{"formula": "Sr6ON2F3", "sg": "C2/m, monoclinic", "xc": "r²SCAN", "magnetic moment [μ_B/atom]": 0.00}
{"formula": "MnFe4Si3", "sg": "Amm2, orthorhombic", "xc": "r2SCAN with spin–orbit coupling", "Mn orbital moment for magnetization along the c axis [μB]": 0.022, "Mn orbital moment for magnetization along the b axis [μB]": 0.024}
{"formula": "Sr3Cu2Sc2O5S2", "sg": "I4/mmm, tetragonal", "case": "r2SCAN-optimized structure", "xc": "G0W0 from r2SCAN", "calculated smallest valence-to-conduction band separation at the same k-point [eV]": 3.33, "observed": "optical gap = 3.1 eV (polycrystal, direct, bulk sample)"}
{"formula": "manganese(II) metaphosphate", "sg": "C2/c, monoclinic", "case": "absolute temperature 300 K", "xc": "r2SCAN+U", "frequency below which phonons contribute 50% of κL [cm^-1]": 76, "frequency below which phonons contribute 90% of κL [cm^-1]": 248}
{"formula": "AuZn3", "sg": "Pmmn, orthorhombic", "xc": "r²SCAN", "electric field gradient (EFG) Vzz at gold nuclei [×10²¹ V/m²]": -2.76, "gold electric field gradient (EFG) asymmetry parameter": 0.73, "absolute value of eQV_zz/h at the gold nucleus [MHz]": 36.5, "highest-frequency Au NQR line [MHz]": 19.8}
{"formula": "GaN/In0.1875Al0.8125N on GaN(10−10)", "xc": "HSE06 with spin–orbit coupling", "remark": "this method failed a lab check: barrier for holes", "valence-band offset (first layer minus the second layer) [eV]": 0.378}
{"formula": "Y3IrGa5", "sg": "P-62m, hexagonal", "xc": "r²SCAN", "electric field gradient (EFG) Vzz at iridium nuclei [×10²¹ V/m²]": -4.91, "iridium electric field gradient (EFG) asymmetry parameter": 0.00, "absolute value of eQV_zz/h at the iridium nucleus [MHz]": 96.9, "highest-frequency Ir NQR line [MHz]": 48.5}
{"formula": "BeS", "sg": "P63mc", "case": "holes", "xc": "r2SCAN with spin–orbit coupling", "Seebeck coefficient at room temperature and a carrier concentration of 1e+18 cm⁻³ [μV K⁻¹]": 527, "Seebeck coefficient at room temperature and a carrier concentration of 1e+19 cm⁻³ [μV K⁻¹]": 332, "Seebeck coefficient at room temperature and a carrier concentration of 1e+20 cm⁻³ [μV K⁻¹]": 165, "Seebeck coefficient at room temperature and a carrier concentration of 1e+21 cm⁻³ [μV K⁻¹]": 68}
{"formula": "CsHgPdF5", "sg": "Imma", "xc": "r²SCAN", "electric field gradient (EFG) Vzz at mercury nuclei [×10²¹ V/m²]": 13.5, "mercury electric field gradient (EFG) asymmetry parameter": 0.49}
{"formula": "Ag2HgGeO4", "sg": "Fmm2, orthorhombic", "case": "p-type carriers", "xc": "HSE06 with spin–orbit coupling", "Seebeck coefficient at room temperature and a carrier concentration of 1e+18 cm⁻³ [μV K⁻¹]": 677, "Seebeck coefficient at room temperature and a carrier concentration of 1e+19 cm⁻³ [μV K⁻¹]": 479, "Seebeck coefficient at room temperature and a carrier concentration of 1e+20 cm⁻³ [μV K⁻¹]": 286, "Seebeck coefficient at room temperature and a carrier concentration of 1e+21 cm⁻³ [μV K⁻¹]": 124}
{"formula": "Ba6AuAs2P", "sg": "P21/c, monoclinic", "case": "recoil-free γ-ray resonance absorption by gold-197", "xc": "r2SCAN+rVV10", "Mössbauer quadrupole splitting of gold [mm/s]": -6.33, "electric field gradient (EFG) Vzz at gold nuclei [×10²¹ V/m²]": -59.6, "gold electric field gradient (EFG) asymmetry parameter": 0.08}
{"formula": "HgPu2Br6", "sg": "C2/m", "xc": "r2SCAN+rVV10 shifted to the HSE06 gap", "energy at which direct absorption first reaches 10 per micrometre [eV]": 4.31}
{"formula": "wurtz-stannite AgCd2GaSe4", "xc": "r2SCAN+rVV10", "Ga a-axis RMS displacement at 298 K [Å]": 0.120, "rms displacement of Ga along the b axis at 298 K [Å]": 0.116, "square root of the c-axis mean-square displacement (MSD) of Ga at 298 K [Å]": 0.116, "Se a-axis RMS displacement at 298 K [Å]": 0.128, "rms displacement of Se along the b axis at 298 K [Å]": 0.133, "square root of the c-axis mean-square displacement (MSD) of Se at 298 K [Å]": 0.126}
{"formula": "Nd3Au3Sb4", "sg": "I-43d, cubic", "xc": "r2SCAN+rVV10", "electric field gradient (EFG) Vzz at gold nuclei [×10²¹ V/m²]": -0.62, "gold electric field gradient (EFG) asymmetry parameter": 0.00, "absolute value of eQV_zz/h at the gold nucleus [MHz]": 8.17, "highest-frequency Au NQR line [MHz]": 4.09}
{"formula": "AgAuIn2O4", "sg": "P-6m2", "case": "electrons", "xc": "r2SCAN with spin–orbit coupling", "remark": "The undoped crystal's own electrons and holes change the coefficient by 10 μV/K or more up to 10²⁰ per cm³ at 300 K, up to 10²⁰ at 600 K and up to 10²⁰ at 900 K, and the second set's often at heavier doping and lower temperature too. Those values, of which some even have their sign reversed, hang on the overlap, and on giving electrons and holes the same relaxation time. r2SCAN can close a real gap. HSE06 gives these bands a gap of 0.59 eV", "largest ratio of power factor to scattering time at 900 K [×10¹⁰ W/(m K² s)]": 5.1}
{"formula": "KCr3Se3", "sg": "P63/m, hexagonal", "xc": "r2SCAN with spin–orbit coupling", "Se orbital moment for magnetization along the c axis [μB]": 0.004}
{"formula": "I4/mmm Bi2O2Se(103) on R-3m GeSb2Te4(0001)", "xc": "r2SCAN+rVV10", "interface dipole Δ [eV]": 0.15}
{"formula": "ordered Ba0.5Ca0.5O", "sg": "Pnma, orthorhombic", "case": "calcium-site manganese (Mn_{Ca}), in the growth limit that most favours this defect", "xc": "r2SCAN with HSE06 band edges", "formation energy at the VBM for charge state 0 [eV]": 0.21}
{"formula": "Ca3Ga3Ge3O14", "sg": "P321, trigonal", "xc": "HSE", "calculated energy band gap [eV]": 0.24}
{"formula": "Ca2LaNi9", "sg": "R-3m, rhombohedral", "xc": "r2SCAN with spin–orbit coupling", "magnetocrystalline anisotropy K [MJ/m³]": -0.0068, "magnetic anisotropy energy (MAE) [meV per magnetic atom]": -0.0008}
{"formula": "rubidium hexafluorocobaltate(III)", "sg": "P-1, triclinic", "xc": "r2SCAN+U", "atomic volume [Å^3/atom]": 18.2}
{"formula": "Ce6Ru2Hg", "sg": "C2/m, monoclinic", "xc": "r²SCAN", "electric field gradient (EFG) Vzz at mercury nuclei [×10²¹ V/m²]": -9.28, "mercury electric field gradient (EFG) asymmetry parameter": 0.62}
{"formula": "LiPd4HgP", "sg": "P4/mmm, tetragonal", "xc": "r²SCAN", "electric field gradient (EFG) Vzz at mercury nuclei [×10²¹ V/m²]": -15.8, "mercury electric field gradient (EFG) asymmetry parameter": 0.00, "absolute value of eQV_zz/h at the mercury nucleus [MHz]": 148, "highest-frequency Hg NQR line [MHz]": 73.8}
{"formula": "PZT 80/20", "sg": "Cm, monoclinic", "case": "CB electrons", "xc": "r2SCAN with spin–orbit coupling", "Seebeck coefficient at 900 K and a carrier concentration of 1e+18 cm⁻³ [μV K⁻¹]": -677, "Seebeck coefficient at 900 K and a carrier concentration of 1e+19 cm⁻³ [μV K⁻¹]": -479, "Seebeck coefficient at 900 K and a carrier concentration of 1e+20 cm⁻³ [μV K⁻¹]": -285, "Seebeck coefficient at 900 K and a carrier concentration of 1e+21 cm⁻³ [μV K⁻¹]": -111}